DFT results

According to HSE06, A15 SnMo$_{3}$ (Pm$\bar{3}$n, cubic) has an enthalpy of formation of 0.05 eV/atom.
According to r2SCAN, AcLaLi$_{4}$K$_{2}$As$_{4}$ (C2/m, monoclinic) has an enthalpy of formation of -1.09 eV/atom.
At the vdW-DF-C09 level, ZnCu$_{2}$SiS$_{2}$Te$_{2}$ (C2, monoclinic) shows an enthalpy of formation of -0.33 eV/atom.
At the HSE06 level, La6MoO12 (R-3) shows an enthalpy of formation of -3.27 eV/atom.
At the r²SCAN+D3(BJ)-ATM level, MgSr$_{2}$B$_{2}$O$_{6}$ (C2/m, monoclinic) shows an enthalpy of formation of -3.09 eV/atom.
According to PBEsol, Zn$_{2}$Cd$_{2}$SSe$_{3}$ (R3m, rhombohedral) has an enthalpy of formation of -0.60 eV/atom.
According to r2SCAN, ordered AlP$_{0.8}$As$_{0.2}$ (Imm2, orthorhombic) has an enthalpy of formation of -0.72 eV/atom.
According to PBEsol, Mg4CdZnO6 (Pm) has an enthalpy of formation of -2.09 eV/atom.